Q: What does DFT-LDA give for CoNiAl6 (P-6m2, no. 187)?
A: The density of states within about 0.4 eV of the Fermi level is 0.351 states/eV per atom.

Task: estimate the GGA-PBEsol result for the (111) surface of Sc3Sn (Pm-3m) (10.3 Å film).
Answer: surface energy 1.2 J/m2

Task: estimate the BEEF-vdW result for a neutral Y vacancy defect (7-fold site) in Y4Ir4Ga (C2/m, no. 12) (27-atom cell, from the pure elements) (remark: doubtful: it includes the strain energy of another functional's geometry).
Answer: defect formation energy 3.7 eV

Q: What does rev-vdW-DF2 give for a neutral O vacancy defect (1-fold site) in C2BiO3 (C2/m, no. 12) (36-atom cell, from the pure elements)?
A: The defect formation energy is 4.0 eV.